Computed values

| crystal | case | method | remark | result |
|---|---|---|---|---|
| acid dissociation [Pd(C2H3O2)(H2O)3]⁺ ⇌ [Pd(C2H3O2)(OH)(H2O)2] + H⁺ in water | ligand, in any protonation state: acetate | ωB97M-V/SMD//B3LYP-D4 with 12 explicit outer waters plus a DLPNO-CCSD(T) correction found without them | the same calculation in ωB97M-V/SMD missed its lab check; the method's mean absolute error on like measurements is 1.9 log units | acidity constant pK_a at 25 °C 4.3 |
| perovskite SrHfO3 with 2 Bi for Sr and 1 Sr vacancy in 8 formula units | lowest arrangement found, stress-free, space group Pm, pseudocubic axes a ≤ b ≤ c | PBEsol on r2SCAN+rVV10 geometries | not checked against measurements | average strontium Born charge along a 2.53 e; average Born effective charge of Sr along the b axis 2.58 e; average Born effective charge of Sr along the c axis 2.61 e; average bismuth Born charge along a 5.03 e; average Born effective charge of Bi along the b axis 3.43 e; average Born effective charge of Bi along the c axis 4.30 e |